Calculated properties

With HSE06+SOC, we obtain for Mg0.125Cd0.1875Zn0.6875O/ZnO on a (0001) ZnO substrate an E_c(ZnO) - E_c(Mg0.125Cd0.1875Zn0.6875O) of 0.278 eV, a calculated energy gap of Mg0.125Cd0.1875Zn0.6875O of 2.260 eV and a calculated energy gap of ZnO of 2.472 eV.
With HSE06+SOC, we obtain for AlGaAs (Al content 68.75%)/Al0.3125Ga0.6875As0.8125P0.1875 on a (110) GaAs substrate an E_c(Al0.3125Ga0.6875As0.8125P0.1875) - E_c(Al0.6875Ga0.3125As) of 0.039 eV, an E_v(Al0.6875Ga0.3125As) - E_v(Al0.3125Ga0.6875As0.8125P0.1875) of -0.152 eV, a calculated energy gap of Al0.6875Ga0.3125As of 1.950 eV and a calculated energy gap of Al0.3125Ga0.6875As0.8125P0.1875 of 1.836 eV.
Calculations on β-Al0.25Ga1.75O3/β-In0.25Ga1.75O3 on β-Al0.25Ga1.75O3(001) with a dielectric-dependent hybrid+SOC yield an E_c(β-In0.25Ga1.75O3) - E_c(β-Al0.25Ga1.75O3) of -0.395 eV, a calculated energy gap of β-Al0.25Ga1.75O3 of 5.297 eV and a calculated energy gap of β-In0.25Ga1.75O3 of 4.898 eV.
Calculations on Al0.375Ga0.625As0.9375P0.0625/Al0.8125Ga0.1875As on GaAs(001) with HSE06+SOC yield an E_c(Al0.8125Ga0.1875As) - E_c(Al0.375Ga0.625As0.9375P0.0625) of -0.127 eV, an E_v(Al0.375Ga0.625As0.9375P0.0625) - E_v(Al0.8125Ga0.1875As) of 0.235 eV, a calculated energy gap of Al0.375Ga0.625As0.9375P0.0625 of 1.858 eV and a calculated energy gap of Al0.8125Ga0.1875As of 1.967 eV.
With HSE06+SOC, we obtain for ZnSe/Hg0.5Zn0.4375Cd0.0625S on a (001) GaAs substrate an E_c(Hg0.5Zn0.4375Cd0.0625S) - E_c(ZnSe) of -1.096 eV, an E_v(ZnSe) - E_v(Hg0.5Zn0.4375Cd0.0625S) of 0.289 eV, a calculated energy gap of ZnSe of 2.318 eV and a calculated energy gap of Hg0.5Zn0.4375Cd0.0625S of 1.511 eV.
With HSE06+SOC, we obtain for Al0.5625Ga0.4375As0.9375P0.0625/GaAs on a (001) GaAs substrate an E_c(GaAs) - E_c(Al0.5625Ga0.4375As0.9375P0.0625) of -0.298 eV, an E_v(Al0.5625Ga0.4375As0.9375P0.0625) - E_v(GaAs) of -0.354 eV, a calculated energy gap of Al0.5625Ga0.4375As0.9375P0.0625 of 1.956 eV and a calculated energy gap of GaAs of 1.304 eV.
Calculations on CdMgTe (Cd content 62.5%)/CdMgTe (Cd content 25%) on a (001) CdS0.0625Te0.9375 substrate with HSE06+SOC yield an E_c(Cd0.25Mg0.75Te) - E_c(Cd0.625Mg0.375Te) of 0.353 eV, an E_v(Cd0.625Mg0.375Te) - E_v(Cd0.25Mg0.75Te) of 0.260 eV, a calculated energy gap of Cd0.625Mg0.375Te of 1.855 eV and a calculated energy gap of Cd0.25Mg0.75Te of 2.468 eV.
Calculations on Al0.3125Ga0.6875As0.75Sb0.25/In0.625Ga0.375As on InP(001) with HSE06+SOC yield an E_c(In0.625Ga0.375As) - E_c(Al0.3125Ga0.6875As0.75Sb0.25) of -0.642 eV, an E_v(Al0.3125Ga0.6875As0.75Sb0.25) - E_v(In0.625Ga0.375As) of 0.128 eV, a calculated energy gap of Al0.3125Ga0.6875As0.75Sb0.25 of 1.049 eV and a calculated energy gap of In0.625Ga0.375As of 0.536 eV.
With a dielectric-dependent hybrid+SOC, we obtain for β-AlIn0.25Ga0.75O3/β-Al1.5In0.5O3 on β-Al0.25Ga1.75O3(−201) an E_c(β-Al1.5In0.5O3) - E_c(β-AlIn0.25Ga0.75O3) of 0.363 eV, a calculated energy gap of β-AlIn0.25Ga0.75O3 of 5.776 eV and a calculated energy gap of β-Al1.5In0.5O3 of 6.109 eV.
With HSE06+SOC, we obtain for InGaP (In content 18.75%)/Al0.125Ga0.875As0.4375P0.5625 on a (001) In0.1875Ga0.8125P substrate an E_c(Al0.125Ga0.875As0.4375P0.5625) - E_c(In0.1875Ga0.8125P) of 0.015 eV, an E_v(In0.1875Ga0.8125P) - E_v(Al0.125Ga0.875As0.4375P0.5625) of -0.181 eV, a calculated energy gap of In0.1875Ga0.8125P of 2.201 eV and a calculated energy gap of Al0.125Ga0.875As0.4375P0.5625 of 2.035 eV.
Calculations on InAlSb (In content 25%)/AlAsSb (Sb content 93.75%) on a (001) GaSb substrate with HSE06+SOC yield an E_c(AlAs0.0625Sb0.9375) - E_c(In0.25Al0.75Sb) of 0.014 eV, an E_v(In0.25Al0.75Sb) - E_v(AlAs0.0625Sb0.9375) of 0.226 eV, a calculated energy gap of In0.25Al0.75Sb of 1.262 eV and a calculated energy gap of AlAs0.0625Sb0.9375 of 1.502 eV.
Calculations on ZnSSe (Se content 56.25%)/GaAs on a (110) GaAs substrate with HSE06+SOC (remark: this method failed a lab check: barrier for electrons) yield an E_c(GaAs) - E_c(ZnS0.4375Se0.5625) of -0.005 eV.